First-principles data

compound; symmetry; system; theory; remark; formation enthalpy [eV per atom]; lab value
LiNaSe; F4̄3m; -; WC; -; -1.09; -
Zr₄TiHf₃N₂; Fmmm; -; DFT-PBEsol; -; -0.78; -
WSnCu₆Se₈; F4̄3m; -; DFT-r2SCAN; -; -0.37; -
Al₂Ga₂BSb₅; R3m; -; DFT-HSE06; doubtful: it includes the strain energy of another functional's geometry; -0.03; -
NbTaTi₂N₄; I4/mmm; -; DFT-r2SCAN; -; -1.52; -
Pd₃Zn₂Sr; P6/mmm; -; optB88-vdW; -; -0.68; -
CaBaOSe; P6₃mc; -; DFT (LDA); -; -2.48; -
In₅NP₄; R3m; -; PET-OMAD-S+D3(BJ) (machine-learned potential); -; -0.03; -
CuPdRhTi; Pmmm; -; DFT-r2SCAN; -; -0.59; -
Ni3Ga2Al; P4/mmm; -; DFT-HSE06; -; -0.54; -
RhNaSe₂; R3̄m; -; r2SCAN-L; -; -0.79; -
Cu₂TaZr₃Hf₂; I4mm; -; BEEF-vdW; -; -0.02; -
Ca2Zn3; Immm; -; DFT-r2SCAN; -; -0.28; -
Ge₂Si₅C; Amm2; -; PBEsol+SOC; doubtful: it includes the strain energy of another functional's geometry; 0.28; -
CaGaN; P42/mmc; -; DFT-PBEsol; -; -0.46; -
MoTa; C2/m; -; r2SCAN+SOC; doubtful: it includes the strain energy of another functional's geometry; -0.17; -
Al₄MgY; F4̄3m; -; WC; -; -0.26; -
ZrAl2Si; I4/mmm; -; RPA@r2SCAN; doubtful: it includes the strain energy of another functional's geometry; -0.46; -
Cu₂Ti; P6/mmm; -; DFT-HSE06; -; -0.03; -
InNi₂Ba₂; R3̄m; -; PET-OMat-S (machine-learned potential); -; -0.15; -
Pb₃SiO₆; R3̄; -; DFT-r2SCAN; -; -1.52; -
AgYSSe; Cmm2; -; DFT-PBEsol; -; -1.31; -
Ca3MgCdAl; I4/mmm; -; DFT (LDA); -; -0.26; -
Cr2GaC; C2/m; -; RPA@PBEsol; doubtful: it includes the strain energy of another functional's geometry; -0.11; -
CuPtZr₄; I422; -; WC; doubtful: it includes the strain energy of another functional's geometry; -0.47; -
MoMgSrBaO₆; F4̄3m; -; r2SCAN+D3(BJ); -; -2.94; -
Cd4HgSTe4; R3m; -; PBEsol+D3; -; -0.28; -
cubic BaF2; Fm-3m; started as fluorite; DFT (LDA); -; -4.14; formation enthalpy = -1200 kJ/mol (298 K)
ZrTiSb; I4mm; -; DFT-r2SCAN; -; -0.52; -
Sn2GeSiO8; Cmmm; -; DFT-r2SCAN; -; -2.01; -
Ir2MnAl; P4/mmm; -; DFT-r2SCAN; -; -0.73; -
Ga₃CdCa; I4̄m2; -; DFT-r2SCAN; -; -0.38; -